Computed values

When substitutional Cd on the Sn site in trigonal IrSn intermetallic (No. 164) (1-in-18 replacement) is calculated with HSE06, the DOS within ~0.4 eV of EF is 0.298 states/eV per atom. When hexagonal Y₂RhGa₃ intermetallic (No. 194) is calculated with HSE06, the DOS within ~0.4 eV of EF is 0.427 states/eV per atom. When the (110) surface of TaMo2 (P4/mmm) (4.5 Å film) is calculated with WC, the calculated bandgap energy is 0.00 eV. When a neutral Y vacancy (12-fold site) in Y2Pd5Si2 (P4/mmm) (36-atom cell) is calculated with r2SCAN, the DOS within ~0.4 eV of EF is 0.430 states/eV per atom. When orthorhombic RbTl₃Ta₂S₂Br₁₀ (No. 25) is calculated with HSE06 (remark: doubtful: it includes the strain energy of another functional's geometry), the mixing energy relative to Tl₂TaSBr₅ and Rb₂TaSBr₅ in the I4mm structure is -0.052 meV atom⁻¹. We ran r2SCAN+rVV10 on a neutral Te interstitial in La2PTe (R3m) (28-atom cell, from the pure elements) (remark: doubtful: it includes the strain energy of another functional's geometry) and found that its formation enthalpy is 0.93 eV. We ran PBEsol on orthorhombic ZnAlNO (No. 29) and found that its formation energy is -1.52 eV per atom. When the (110) surface plane of cubic La₂CrGa₆ intermetallic (No. 225) (6.3-Å-thick slab) is calculated with PBEsol (remark: not the ground state), the vacuum work function is 3.97 eV. When W substituting for Zr in Hf2ZrNbN4 (P-6m2) (1 in 4) is calculated with PBEsol, the DOS within ~0.4 eV of EF is 0.345 states/eV per atom. We ran HSE06 on a (110) film of MgY2Au (about 8 Å thick, with Hg for the outermost Au) and found that its vacuum work function is 3.91 eV. When SrLa4 (I4/mmm) is calculated with r2SCAN, the DOS within ~0.2 eV of EF is 1.398 states/eV per atom. When a neutral P-on-Te antisite in tetragonal UPTe (No. 139) (cell size N_atoms = 30) is calculated with PBEsol+SOC (remark: doubtful), the DOS within ~0.4 eV of EF is 1.634 states/eV per atom, the net magnetic moment of the simulation cell (spin only) is 9.403 Bohr magnetons, the highest spin magnetic moment among all atomic sites is 0.986 Bohr magnetons and the maximum magnitude of the site-projected orbital moment is 1.485 Bohr magnetons. We ran PBEsol on the (010) surface plane of orthorhombic calcium manganese oxide Ca₂MnO₄ (No. 55) (9.2-Å-thick slab) and found that its total magnetic moment per atom is 0.43 μB per atom. We ran r2SCAN on double perovskite Ba₂CaTeO₆ and found that its mean atomic volume is 14.9 A^3/atom. We ran HSE06 on the (110) surface of InGa2As3 (C2221) (16.5 Å film) and found that its calculated bandgap energy is 1.46 eV. We ran r2SCAN+rVV10 on substitutional Cd on the Al site (6-fold site) in rhombohedral CaY₂Cu₂Al₇ intermetallic (No. 166) (1-in-28 replacement) and found that its ΔE_sub is 0.60 eV. When orthorhombic Rh₃Sn intermetallic (No. 69) is calculated with PBEsol+DMFT, the maximum PM-phase persistent d-shell moment is 0.225 Bohr magnetons, the maximum instantaneous local moment of a d shell is 1.259 Bohr magnetons and the quasiparticle mass enhancement 1/Z is 1.255. When a neutral Al-on-Ag antisite (site 1 of 2) in monoclinic AgAl intermetallic (No. 11) (cell size N_atoms = 32) is calculated with r2SCAN, the DOS within ~0.4 eV of EF is 0.231 states/eV per atom. We ran LDA on a neutral Te monovacancy (site 2 of 3) in monoclinic barium aluminum telluride Ba₂AlTe₄ (No. 11) (cell size N_atoms = 28) (remark: doubtful: the cells may differ in a second way, such as a distortion that only some of them made, so their differences needn't come from the stated change) and found that its DOS within ~0.4 eV of EF is 0.056 states/eV per atom. We ran r2SCAN on a substitutional As dopant in Cu (1-in-27 replacement) (remark: doubtful) and found that its DOS within ~0.4 eV of EF is 0.307 states/eV per atom. When a neutral In-on-P antisite in trigonal In₂GaP₂As (No. 164) (supercell size: 24 atoms, reference: pure elements) is calculated with r2SCAN, the formation enthalpy is 0.19 eV. We ran r2SCAN+SOC on the (100) surface of Zr2ZnN (Cmcm) (6.5 Å film) (remark: doubtful: the cells may differ in a second way, such as a distortion that only some of them made, so their differences needn't come from the stated change) and found that its DOS within ~0.2 eV of EF is 0.694 states/eV per atom. We ran PBEsol on a neutral Al vacancy (next to 5 Al, 4 Rh, 4 Ru and 1 Ta) in TaRu2RhAl2 (P4mm) (48-atom cell, from the pure elements) (remark: doubtful) and found that its formation enthalpy is 3.86 eV. We ran TASK on the (110) surface plane of tetragonal MgYPd₂ intermetallic (No. 123) (7.1-Å-thick slab) and found that its vacuum work function is 3.21 eV.